DFT results

Compound, System, Theory, Remark, "Reaction energy relative to isolated adsorbed species, without coadsorbate interactions [eV]"
reaction cyclo[C(CH2CH3)CH(O)CHCHCHCH]* → PhEt* + O* on Ru(10-11), PhEt: ethylbenzene, r2SCAN+rVV10//rev-vdW-DF2, not checked against measurements, -1.32
the reaction H2* + Br* → HBr* + H* on Mo(111), -, rev-vdW-DF2, not checked against measurements, 1.59